Simulation summary

When the titanium vanadium oxide TiV2O6 [Amm2] is calculated with r2SCAN+U, the ΔE_f is -2.7 eV per atom. When C49 ZrSi2 is calculated with r²SCAN, the elastic shear modulus is 101 GPa and the Young's modulus of elasticity is 240 GPa. Measurements on it find a Young's modulus of 259.97 GPa. When the gallium bismuth antimonide Ga8Bi3Sb5 [Pm] is calculated with r2SCAN+rVV10, the bulk elastic modulus is 51 GPa. We ran r2SCAN+rVV10 on Cs2W3Mo3Se3S3 [P-6] and found that its bulk elastic modulus is 38 GPa. We ran HSE06 on the tantalum iridium indium antimonide Ta2Ir2InSb [I-42d] and found that its computed VBM–CBM gap is 1.4 eV. When KBa2SnBiH2(CN2) [P3m1] is calculated with HSE06, the computed VBM–CBM gap is 1.4 eV. When Cu2MgGeTe4 [I-42m] (temperature: 600, bands: hse06, carriers: electrons, doping: 19) is calculated with perturbation theory (r2SCAN), the high-frequency dielectric constant used as input to AMSET is 12.6. We ran r²SCAN on the calcium yttrium carbide Ca3Y2C10 [C2/m] and found that its bulk elastic modulus is 82 GPa. We ran r²SCAN on Sc4SiPS2 [I4/mmm] and found that its lowest principal value of ρ_e-ph at room temperature from the r2SCAN functional is 17.33 μΩ-cm, its resistivity anisotropy ρ_max/ρ_min (r2SCAN) is 1.15, its electrical resistivity due to phonon scattering at 77 K, calculated with Ziman's formula and the r2SCAN functional is 1.69 μΩ-cm, its phonon-limited (1/ρ)(dρ/dT) at room temperature from r2SCAN is 0.402 % per K, its Drude relaxation time at room temperature (r2SCAN) is 17.9 fs and its Drude plasma frequency calculated with r2SCAN is 3.80 eV. When Ti2NbHgB4 [P-6m2] is calculated with r²SCAN, the mass density is 7.87 g cm⁻³, the decomposition energy ΔE_d (compound minus competing phases) is 84 meV per atom, the atomization energy per atom is 5.89 eV per atom and the density of states at the Fermi level is 0.33 per eV per atom. We ran Meep, on r2SCAN on the Er-Sc-Zr-Ru compound ErScZr2Ru4 [P4/mmm] and found that its wire grid polarizer contrast ratio at 365 nm is 49.3 dB and its wire-grid polarizer transmittance at 365 nm is 60 %. We ran r2SCAN+rVV10 on SnGe2Te3 [P3m1] and found that its ΔE_f is -0.1 eV per atom. When B2 MnNi [Pm-3m] is calculated with r²SCAN, the bulk elastic modulus is 152 GPa. When the yttrium ruthenium boride Y2RuB6 [Pbam] is calculated with r2SCAN, Reuss's bound at 300 K, the r2SCAN-calculated K_Reuss at room temperature is 197.6 GPa. We ran rev-vdW-DF2 on the indium tantalum selenide In2Ta3Se6 [P-6m2] and found that its mean atomic volume is 23 Å³/atom. We ran r2SCAN+rVV10 on Hg2SiSe4 [I-4] and found that its elastic shear modulus is 19 GPa and its Young's modulus of elasticity is 49 GPa.